According to r2SCAN, SrPdCuSb2 (space group P4/nmm) has a closest Cu–Sb contact distance of 2.67 Å, a closest Pd–Sb contact distance of 2.67 Å and a closest Sr–Sb contact distance of 3.47 Å.
According to r2SCAN, Cu3Ag2Al2 (space group C2/m) has an electric field gradient V$_{zz}$ at Ag of -2.17 ×10²¹ V/m², an EFG asymmetry (Ag) of 0.11, an electric field gradient V$_{zz}$ at Al of 0.31 ×10²¹ V/m², an EFG asymmetry (Al) of 0.42, an Al NQCC (absolute value) of 1.09 MHz and a maximum aluminum nuclear quadrupole resonance (NQR) frequency of 0.318 MHz.
At the r2SCAN level, Ag$_2$PtSr$_8$ (space group C2/m, No. 12) shows a ρλ figure of merit along the worst transport axis of 43.8 ×10⁻¹⁶ Ω m².
According to r2SCAN, Cu$_2$S$_3$Si (space group Imm2, No. 44) has a bandgap pressure coefficient α$_P$ of 18.5 meV/GPa, a calculated V(dE_g/dV) of -1.65 eV, a calculated derivative of the smallest direct gap with respect to ln V of -1.53 eV and a B of 88.9 GPa.
At the r2SCAN shifted to the HSE06 gap level, jadarite NaLiHSiB₃O₈ shows a RI at 589 nm (9° from the c axis) of 1.52, a refractive index along the b axis at 589 nm of 1.55 and a principal refractive index at 589 nm (axis close to the bc-plane normal) of 1.57.
According to r2SCAN, CuGa$_4$IrY$_2$ (space group Amm2, No. 38) (remark: metallic, and in good metals electrons carry most of the heat) has a B/G ratio of 1.85, a longitudinal sound velocity of 4.71 km s⁻¹, a transverse wave speed c$_T$ of 2.64 km s⁻¹, a mean sound velocity v$_m$ of 2.94 km s⁻¹, a θ$_D$ of 335 K and a glass limit of κ$_{lat}$ of 0.81 W m⁻¹ K⁻¹.
According to r2SCAN, Ba$_3$Mg$_2$ (space group P4/mmm, No. 123) has a closest Ba–Mg contact distance of 3.78 Å and a Ba–Ba nearest-neighbor distance of 4.33 Å.
At the r2SCAN level, B$_4$Cr$_3$ (space group Immm, No. 71) shows a ratio of absorption cross-section to particle volume for a small sphere suspended in water at wavelengths of 400 to 700 nm of 15 μm²/μm³ and a ratio of absorption cross-section to particle volume for a small sphere suspended in water at wavelengths of 700 to 1350 nm of 4.4 μm²/μm³.